Simulation summary

Calculations on P on F's site in rhombohedral YOF (space group R-3m) with G0W0@r2SCAN + r2SCAN relaxation energies (remark: a charge may not be stable; the host's gap may be too narrow; not converged with the cell's size; not checked against measurements) yield a transition level above valence band (0/-1) of 4.56 eV and a transition level above valence band (-1/-2) of 4.65 eV.

Calculations on alpha-hafnium diantimonide (r2SCAN structure, axes c < a < b) with LAK + Boltzmann transport with a constant mean free path (remark: the same calculation in r2SCAN missed its lab check; the mean Hall coefficient's sign depends on the scattering that is assumed; so anisotropic that a polycrystal's value can lie far from the mean) yield an ordinary weak-field Hall coefficient at 295 K (negative if electron-like) (field along a) of 38.0 ×10⁻¹⁰ m³/C, an ordinary weak-field Hall coefficient at 295 K (negative if electron-like) (field along b) of 32.2 ×10⁻¹⁰ m³/C, an ordinary weak-field Hall coefficient at 295 K (negative if electron-like) (field along c) of -15.9 ×10⁻¹⁰ m³/C and an ordinary weak-field Hall coefficient at 295 K (negative if electron-like) (averaged over directions) of 18.1 ×10⁻¹⁰ m³/C.

With HSE06, we obtain for tetragonal (P42/nmc) Hf0.5Zr0.5O2 with Al on 3.12% of the cation sites and Ta on 3.12% of the cation sites (stress-free, one quasi-random Hf15Zr15AlTaO64 cell) (remark: not checked against measurements; the tetragonal cell is distorted, and is tetragonal only on average; the cell is held, and may deform if free) a mean optical permittivity of 4.55.

With HSE06, we obtain for tetragonal (P42/nmc) HfO2 doped with 37.5 at.% Ce (cation basis) (stress-free, one quasi-random Hf20Ce12O64 cell) (remark: the same calculation in r2SCAN+rVV10 missed its lab check; the tetragonal cell is distorted, and is tetragonal only on average) a mean static permittivity (at fixed strain) of 30.7, a lowest principal static permittivity (at fixed strain) of 24.4, a middle principal static permittivity (at fixed strain) of 32.5 and a highest principal static permittivity (at fixed strain) of 35.3.

Calculations on the fifth intermediate in the aqueous cleavage of the Si-N bond of Si(NH2)3-NHSiH3 (a cluster model of silicon nitride) by acid hydrolysis with H3O⁺ (3 further explicit waters, etchant at 1 mol/L, associative path; at this point: adduct) with B3LYP-D4/C-PCM yield a Si-N distance (bond to the leaving group) of 1.936 Å.

With r2SCAN on r2SCAN+rVV10 geometries, we obtain for 2H-WS2 (space group P63/mmc) with N replacing 2.08% of the S atoms (7.7×10²⁰ cm⁻³) (bulk layered crystal, periodic array of neutral dopants, at the undoped r2SCAN+rVV10 lattice, no spin-orbit coupling) (remark: not checked against measurements) an energy of the conduction valley at 0.25 of the way from K to H relative to the band edge (undoped host) of 0.169 eV and a change on doping in the energy of the conduction valley at 0.25 of the way from K to H relative to the band edge of -0.093 eV.

With optB88-vdW//rev-vdW-DF2, we obtain for the reaction WOF4* → WF4* + O* on W(110) (remark: the same calculation in rev-vdW-DF2 missed its lab check) an activation barrier from the adsorbed reactant of 0.15 eV and an energy of the transition state relative to the gas-phase reactant of -2.75 eV.

With r2SCAN, we obtain for an O atom (bonded to 3 Ga; 2.88 Å from the defect) at interstitial H (charge -1; as a hydroxyl; nearest metals Ga at 2.4 Å, Ga at 2.4 Å, Ga at 2.5 Å, Ga at 2.8 Å and Ga at 3.2 Å) in Ga2O3 (amorphous) (remark: not checked against measurements; a learned potential made the glass; metals trap two of the electrons, and in HSE06 such forms are almost never as stable as charge +1; includes a lasting rearrangement of the glass; without the cell's charged background, about 0.2 eV higher per unit of positive charge; with the core hole its sign may differ) an initial-state O 1s binding-energy shift (relative to its element's mean in the defect-free film) of 0.65 eV and an initial-state O 1s binding-energy shift (relative to the same atom without the defect) of -0.25 eV.

With r2SCAN-D4//PBE0-D3(BJ), we obtain for the gas-phase reaction CH3CH(CH3)NCHCHNH → CH3CHCH2 + NHCHCHNH (remark: not checked against measurements) a reaction enthalpy at 298 K of 99.3 kJ/mol.

Calculations on As(F) in alpha-aluminium fluoride (space group No. 167) with DD-RSH-CAM (remark: a further charge may be stable) yield a highest stable charge of 4 e and a lowest stable charge of -2 e.

Calculations on an O vacancy in amorphous Ga-Zn oxide (Ga:Zn = 1:1) (162-atom sample no. 2) with DD-PBE0 + transition-state theory with r2SCAN prefactors (remark: a learned potential made the glass; not checked against measurements; corrected for the glass's own relaxation) yield a log10 of the defect's diffusivity in cm²/s (at 100 °C, Fermi level at the conduction band minimum, with trapping at charge 0) of -35.1, a log10 of the defect's diffusivity in cm²/s (at 200 °C, Fermi level at the conduction band minimum, with trapping at charge 0) of -28.0, a log10 of the defect's diffusivity in cm²/s (at 300 °C, Fermi level at the conduction band minimum, with trapping at charge 0) of -23.4 and a log10 of the defect's diffusivity in cm²/s (at 400 °C, Fermi level at the conduction band minimum, with trapping at charge 0) of -20.2.

With HSE06, we obtain for wurtzite-type AlN doped with calcium on 2.08% of the cation sites and oxygen on 2.08% of the anion sites (stress-free, one quasi-random Al47CaN47O cell, single domain) (remark: not checked against measurements) an elastic constant C11 of 392 GPa, an elastic constant C12 of 141 GPa, an elastic constant C13 of 111 GPa, an elastic constant C33 of 363 GPa and an elastic constant C44 of 118 GPa.

With rev-vdW-DF2, we obtain for the reaction Ru(CH3C(CH)C(CH2)CH3)* → Ru* + CH3C(CH)C(CH2)CH3* on Ru(0001) (remark: this method missed its lab check) an activation barrier from the adsorbed reactant of 0.23 eV.

With ωB97M-V/SMD//B3LYP-D4, we obtain for the second transition state in the aqueous cleavage of the Ge-O bond of Ge(OH)3-OSiH3 (a cluster model of SiGe's oxide) by H2O2 (keeping its O-O bond) (3 further explicit waters, etchant at 1 mol/L, associative path; at this point: Ge-O breaks and H transfer) a Ge-O Wiberg bond order (bond to the leaving group) of 0.35, an intrinsic atomic orbital charge on the central Ge of 1.71 e and an intrinsic atomic orbital charge on the leaving O of -0.88 e.

Calculations on the reactant complex of the gas-phase oxidative addition Ir(acac)(CO) + CH3OH → IrH(CH3O)(acac)(CO) (singlet; acac: acetylacetonate) with ωB97M-V//ωB97X-D3(BJ) (remark: not checked against measurements) yield an enthalpy at 298 K relative to the separated reactants of -135.7 kJ/mol.

With r2SCAN, we obtain for a Zn atom (bonded to 5 O; to 4 O without the defect; 3.67 Å from the defect) at interstitial H (charge +1; as a hydroxyl; nearest metals Zn at 2.5 Å, Zn at 2.7 Å, Zn at 2.8 Å, In at 2.9 Å and Ga at 3.6 Å) in amorphous multicomponent oxide with In, Ga and Zn cations in a mole ratio of 4:2:3 (remark: such values missed their lab check; a learned potential made the glass) a quadrupole coupling C_Q of ⁶⁷Zn of -25.1 MHz and a field-gradient asymmetry η of 0.82.